| Formula | Space group | Case | Theory | Remark | Result |
|---|---|---|---|---|---|
| TaW3S4Se4 | P3m1 | Sb substituting for W (site 1 of 3), 1 in 9 | PBE+D3(BJ) | - | density of states N(E) averaged over approximately EF ± 0.4 eV 0.272 states/eV per atom |
| L11 NiCu | - | neutral Cu vacancy, 32 atoms/cell | r2SCAN | - | density of states N(E) averaged over approximately EF ± 0.4 eV 1.170 states/eV per atom |
| MgSc2Ga2 | P4/mbm | - | PW91 | - | density of states N(E) averaged over approximately EF ± 0.4 eV 0.710 states/eV per atom |
| hexagonal MoN | P6_3/mmc | substitutional O impurity at the N site, 6.25% O-doped | PBE | - | density of states N(E) averaged over approximately EF ± 0.4 eV 0.479 states/eV per atom |
| cubic Ta6SnPb | Pm-3 | substitutional Ga impurity at the Pb site, 1-in-4 replacement | PBEsol | doubtful | density of states N(E) averaged over approximately EF ± 0.4 eV 0.934 states/eV per atom |
| rhombohedral Mo3CP2 | R32 | - | PBE | - | density of states N(E) averaged over approximately EF ± 0.4 eV 0.428 states/eV per atom |
| hexagonal TiNbN2 | P-6m2 | - | LDA | - | density of states N(E) averaged over approximately EF ± 0.4 eV 0.449 states/eV per atom |
| tetragonal Ir5Sn7 | I4mm | substitutional Sb impurity at the Sn site (site 2 of 3), 14.3% Sb-doped | PBE | - | density of states N(E) averaged over approximately EF ± 0.4 eV 0.295 states/eV per atom |
| trigonal GaAl2 | P-3m1 | - | PBE+D3(BJ) | doubtful | density of states N(E) averaged over approximately EF ± 0.4 eV 0.318 states/eV per atom |
| tetragonal Ti2HfCN2 | I4/mmm | substitutional B impurity at the C site, 1-in-5 replacement | vdW-DF-cx | - | density of states N(E) averaged over approximately EF ± 0.4 eV 0.361 states/eV per atom |
| trigonal GaBPAs | P3m1 | - | AM05 | - | density of states N(E) averaged over approximately EF ± 0.4 eV 0.089 states/eV per atom |
| Ga2ScInN4 | Pmmm | - | PW91 | - | density of states N(E) averaged over approximately EF ± 0.4 eV 0.064 states/eV per atom |
| tetragonal Co2NiAl | I4/mmm | substitutional Cd impurity at the Al site, 20% Cd-doped | vdW-DF-cx | - | density of states N(E) averaged over approximately EF ± 0.4 eV 1.222 states/eV per atom; spin polarisation of the electronic states near the Fermi level -61.74 %; total spin moment ms of the cell 15.21 μ_B; largest local magnetic moment (spin contribution) 1.333 μ_B |
| monoclinic ZrTi2SnTe8 | P2/m | - | r2SCAN | - | density of states N(E) averaged over approximately EF ± 0.4 eV 0.434 states/eV per atom |
| trigonal ordered Sn0.5Ge0.5 | P3m1 | substitutional Bi impurity at the Sn site (site 3 of 4), 25% Bi-doped | r2SCAN | - | density of states N(E) averaged over approximately EF ± 0.4 eV 0.321 states/eV per atom |
| hexagonal NbPb2 | P6_222 | substitutional Mo impurity at the Nb site, 16.7% Mo-doped | optB88-vdW | - | density of states N(E) averaged over approximately EF ± 0.4 eV 0.602 states/eV per atom |